{"compound": "MoReS2Te2", "space_group": "Imm2", "system": "+1.2% biaxial strain in the (001) plane", "method": "r²SCAN", "longest distance from Re to its first shell of neighbours [Å]": 2.351, "strain normal to the (001) plane [%]": -1.344}